Simulation summary

Crystal & Symmetry & System & Method & Remark & Result \\
\hline
zinc-blende BN & - & (C_B–C_N) defect complex, most stable geometry for each charge state & HSE06 & not checked against measurements & transition level above valence band (+1/0) 0.07 eV; pressure coefficient of the transition level's height above the valence band (+1/0) -3 meV/GPa; pressure coefficient of the transition level's depth below the conduction band (+1/0) 6 meV/GPa \\
hexagonal La2O3 & #164 & Au_La center & r²SCAN with HSE06 band edges & spin-orbit coupling matters here, and is left out; less sure for a partly filled d or f shell; r2SCAN misplaces the host's 4f levels; the host's gap may be too narrow & transition level above valence band (0/-2) 2.27 eV; transition level below conduction band (0/-2) 3.01 eV; transition level above valence band (-2/-4) 3.80 eV; transition level below conduction band (-2/-4) 1.49 eV \\
C & Fd-3m & N on C's site next to a vacancy of C, net spin 2 μB at charge -1 and 1 μB at charge -2 & r²SCAN & this method missed its lab check & transition level above valence band (-1/-2) 4.31 eV; transition level below conduction band (-1/-2) 0.05 eV \\
added cobalt atom in amorphous SiOₓ at x = 1.75 & - & mean of per-cell minimum-energy sites & PBEsol on r²SCAN geometries & not checked against measurements; the glass is a bond-switching model; charge or spin leaves the guest in some cells; inside a band & transition level above valence band (+3/+2) -1.03 eV \\
monoclinic ZrO2 & P21/c & C on O's site next to La on Zr's site, in its lowest form at each charge & HSE06 & not checked against measurements & transition level above valence band (0/-1) 3.28 eV; pressure coefficient of the transition level's height above the valence band (0/-1) -13 meV/GPa; pressure coefficient of the transition level's depth below the conduction band (0/-1) 9 meV/GPa \\
yttrium aluminum garnet (Y$_{3}$Al$_{5}$O$_{12}$) & - & Bi at the Al position, at the 16a Wyckoff position with 6 O nearest neighbours, average distance 1.92 Å & r²SCAN with HSE06 band edges & spin-orbit coupling matters here, and is left out; a charge may not be stable; the host's gap may be too narrow & transition level above valence band (+2/+1) 2.38 eV; transition level below conduction band (+2/+1) 3.88 eV; transition level above valence band (+1/0) 2.47 eV; transition level below conduction band (+1/0) 3.78 eV \\
3R-MoS2 & R3m & Gd on Mo's site & r²SCAN+rVV10 with HSE06 band edges & a charge may not be stable; an unsure finite-size correction; this method missed its lab check; 4f levels left out & transition level above valence band (-2/-3) 1.29 eV; transition level below conduction band (-2/-3) 0.14 eV \\
wurtzite ZnO & P63mc & F on O's site next to Sn on Zn's site, in its lowest form at each charge & DD-r²SCAN & the pair may not be bound; its two charges lie on unlike sites or axes; not checked against measurements & transition level above valence band (+3/+1) 1.86 eV; pressure coefficient of the transition level's height above the valence band (+3/+1) -34 meV/GPa; pressure coefficient of the transition level's depth below the conduction band (+3/+1) 50 meV/GPa \\
As adsorbed on free-standing single-layer 2H-WS2 & - & - & r²SCAN+rVV10+SOC & such values missed their lab check & transition level above valence band (+1/0) 0.15 eV; transition level below conduction band (+1/0) 1.56 eV; transition level relative to the vacuum level (+1/0) -5.57 eV; transition level above valence band (0/-1) 1.64 eV; transition level below conduction band (0/-1) 0.07 eV; transition level relative to the vacuum level (0/-1) -4.08 eV \\
zinc-blende GaAs & - & (Te_As–v_Ga) defect complex, N↑ − N↓ equivalent to 2 μB at q = 0 and 1 μB at q = -1 & DD-r²SCAN & - & transition level above valence band (0/-1) 0.33 eV; transition level below conduction band (0/-1) 1.02 eV \\
diamond-cubic Ge & #227 & (P_Ge–Sb_Ge) defect complex, N↑ − N↓ equivalent to 1 μB at q = +1 and 0 μB at q = 0 & HISS & one charge is never the lowest (negative U); it has rearranged away from the named sites; the pair isn't bound at some charges; this method missed its lab check & transition level above valence band (+1/0) 0.54 eV; transition level below conduction band (+1/0) 0.53 eV \\
α-GaN & - & (Fe_Ga–v_N) defect complex, most stable geometry for each charge state & HSE06 & its two charges lie on unlike sites or axes; not checked against measurements & transition level above valence band (+1/0) 1.50 eV; pressure coefficient of the transition level's height above the valence band (+1/0) -8 meV/GPa; pressure coefficient of the transition level's depth below the conduction band (+1/0) 46 meV/GPa \\